Computed values

sodium hydrogen selenide (NaHSe) (P2₁/m), +2.25% shear strain between [001] and [010]
functional: DFT-HSE06
calculated E_g: 3.48 eV

barium calcium titanium oxide BaCaTi₂O₆ (Pmm2), -2.4% biaxial strain in the (100) plane
functional: DFT-r2SCAN
calculated E_g: 2.38 eV

intermetallic Ir₃Rh₃Pt₂Al₈ (Fmm2), Fmm2 order with 57% unlike pairs
functional: LDA+SOC
calculated E_g: 0.00 eV

intermetallic Au₇Mn₂ (P3̄1m)
functional: DFT-HSE06
remark: not the ground state
calculated E_g: 0.00 eV